At the PBEsol level, TiSi5C6 (space group P3m1) shows an enthalpy of formation of -0.20 eV atom⁻¹. According to revPBE+D3(BJ), orthorhombic sodium hydroxide (-1.5% uniaxial strain along [100], other dimensions held) (remark: doubtful) has a harmonic mean of the directional hole effective masses of 2.356 m_0. According to PBEsol, ordered Ge0.375Si0.625 (space group Cm) (+3% uniaxial strain along [100]) has an a-axis lattice constant of 13.31 Å, a lattice constant b of 3.889 Å, a lattice constant c of 6.712 Å, a ρ of 3.484 g cm⁻³, an average distance from each atom to its closest neighbor of 2.376 Å and a shortest Si–X distance (X in the first shell) of 2.352 Å. At the LAK level, C5 Nb1 Ta2 Ti2 (space group R3m) (-3% uniaxial strain along [0001]) shows a DOS near EF (about ±0.2 eV) of 0.285 states/eV per atom.